* spinel LiNi2O4: DFT (r2SCAN) (remark: the magnetic order is undecided) total magnetic moment per atom 0.00 μB per atom